compound  symmetry  case  functional  remark  result
amorphous indium gallium zinc oxide with an atomic ratio of In:Ga:Zn = 2:2:1  -  In atom (bonded to 6 O at 2.09 to 2.43 Å), defect-free, quenched sample 1  r2SCAN with semicore states  such values missed their lab check, which had only other elements; a learned potential made the glass; the sign means little, as η is near 1  quadrupole coupling C_Q of ¹¹⁵In -180 MHz
an adlayer of atomic Al on Mo(110)  -  1.12 nm² cell  RPBE//rev-vdW-DF2  not checked against measurements; lies above a mixture of thinner and denser layers in rev-vdW-DF2  mean formation energy per adsorbate (3.6 per nm², against Al(s)) -0.64 eV; mean formation energy per adsorbate (5.3 per nm², against Al(s)) -0.68 eV; mean formation energy per adsorbate (7.1 per nm², against Al(s)) -0.73 eV; mean formation energy per adsorbate (8.9 per nm², against Al(s)) -0.74 eV
amorphous InGaZnO4 of low density (5.24 g/cm³)  -  Ga atom (bonded to 4 O at 1.82 to 1.88 Å) (the higher in coupling of 2 such), defect-free, quenched sample 3  HSE06 on r2SCAN geometries  such values missed their lab check; a learned potential made the glass  quadrupole coupling C_Q of ⁷¹Ga 16.4 MHz
amorphous SiO2 with 4.1 OH per nm²  -  band of the O-H stretch of hydrogen-bonded OH bonded to Si (the lower in wavenumber of 2 such; one mode per cell) at the reacting site before the step O-H* + O-SiCl3* → (O)2SiCl2* + HCl (earlier: SiCl4 binds at O-H and loses Cl as HCl), 1.5 nm² cell  r2SCAN+rVV10  such values missed their lab check in r2SCAN+rVV10; one small patch, and a learned potential made the glass  harmonic wavenumber 3490 cm-1; harmonic wavenumber with D in place of H 2544 cm-1
cubic Al2Ca  Fd-3m  Ca interstitial, having pushed one Al off its site  RPBE + dilute-defect thermodynamics  not checked against measurements  effective formation energy at low temperature (stoichiometric crystal) 3.98 eV
the reaction Ru(C2H4)* → Ru* + C2H4* on Ru(10-11)  -  -  harmonic transition-state theory on optB88-vdW//rev-vdW-DF2  the same calculation in rev-vdW-DF2 missed its lab check on barriers; DFT didn't follow the whole path  log10 of the forward rate constant in s⁻¹ (200 °C) 7.9; log10 of the forward rate constant in s⁻¹ (300 °C) 8.6; log10 of the forward rate constant in s⁻¹ (400 °C) 9.0; log10 of the backward rate constant in s⁻¹ (300 °C, per site at unit coverages) 8.8
aqueous [Fe(C6H5N3)(H2O)5]²⁺  -  octahedral, quintet, ligand bound by 1 ring N, protonated at ring N; ligand, in any protonation state: benzotriazole  ωB97M-V/SMD//B3LYP-D4 with 12 explicit outer waters  -  total intrinsic atomic orbital charge on the outer waters 0.48 e
Pca2_1 HfO2 (011) slab in vacuum (8 cation layers)  -  polar axis c, with 4 H2O taken up on each face and 1 × (H⁺ taken off on the positive face and H⁺ added on the negative face) per 37 Å² cell  r2SCAN+rVV10  not checked against measurements; rough, as the bare film leaves this phase  energy change from the bare film (per cell, taking up H2O, negative if favorable) -10.404 eV
w-AlN:Yb with Yb at 16.7% of cation sites  -  stress-free, one quasi-random Al40Yb8N48 cell  DFT-PBEsol  -  static permittivity perpendicular to c (at fixed strain) 9.19; static permittivity along c (at fixed strain) 11.53
β-Si3N4(0001) with 6.0 NH2 and 6.0 NH per nm²  -  etch step (*N)2(*NH)SiCl + H2O(g) → (*N)2SiCl(OH)···*NH2 (H2O adding across the Si-N back bond (to *NH)), 1.50 nm² cell  HSE06-D3(BJ)//r2SCAN+rVV10  not checked against measurements  adsorption energy before reaction (negative if bound) -0.39 eV; reaction energy (from the separated reactants to the product, at the best site found) 1.09 eV
splitting of chemisorbed CH2N into adsorbed HCN and a hydrogen adatom on Al-terminated RuAl(100)  -  -  harmonic transition-state theory on rev-vdW-DF2  this method missed its lab check on barriers  log10 of the forward rate constant in s⁻¹ (200 °C) -3.7; log10 of the forward rate constant in s⁻¹ (300 °C) -0.8; log10 of the forward rate constant in s⁻¹ (400 °C) 1.2; log10 of the backward rate constant in s⁻¹ (300 °C, per site at unit coverages) 1.8
amorphous Si2N2O  -  reaction Si-N + HBr → Si-Br + H-N of one molecule with one Si-N bond, at one 1.76 Å bond picked as typical, with the attacked Si bonded to 1 O and 3 N, and the leaving N to 3 Si at angles of 134° and 139° to the bond, in the product  r2SCAN+rVV10  a learned potential made the glass; the molecule splits at another bond first  Bader charge of the attacked Si 2.99 e; Bader charge of the leaving N -1.97 e; Bader charge of the molecule's Br -0.66 e; Bader charge of the transferred H 0.43 e
an O vacancy near the interface of Si4O5N2 on Si(001)  -  1.3 Å into the amorphous Si4O5N2 from interface 2, at a site bonded to 2 Si  DFT-HSE06  one site in one model  net spin moment (charge state 0) 0.00 μB; shortest distance across the vacancy, Si-Si (charge state 0) 2.37 Å
BaTiO3 (perovskite)  -  (001) film at +3% biaxial strain, space group Amm2, pseudocubic axes a ≤ b, single domain at 0 K and fixed strain  DFT (LDA)  the same calculation in r2SCAN+rVV10 missed its lab check; the cell is polar, so this may be a frozen ferroelectric's response  mean static permittivity 41.6; static permittivity normal to the film 66.5; static permittivity along a 29.1; static permittivity along b 29.1; static permittivity along c 66.5
bare tungsten(110)  -  reaction MoCl5 → MoCl4* + Cl* at a full inhibitor layer of iodoethane (bound by EtI → C2H4* + I* + ½ H2; 2.7 per nm²), less one molecule per cell,, 1.48 nm² cell  r2SCAN+rVV10  not checked against measurements; the inhibitors move aside, over an unknown barrier; the reference layer relaxed to a lower form  reaction energy (from the separated reactants to the adsorbed products) -5.73 eV
(100) surface of β-ZrF4  -  reaction Zr(OCH3)4* → Zr vacancy + Zr(OCH3)4(g) at a top Zr atom (originally bonded to 6 F), 1.54 nm² cell  RPBE//r2SCAN+rVV10  not checked against measurements; a state may be metastable  desorption energy of the etch product 0.29 eV